DFT results

[HSE06+D3(BJ)] SnReMo2S8 in Amm2 (remark: doubtful: it includes the strain energy of another functional's geometry): energy difference ΔE with respect to the Pmm2 arrangement having 57% dissimilar-atom pairs = -9.604 meV/atom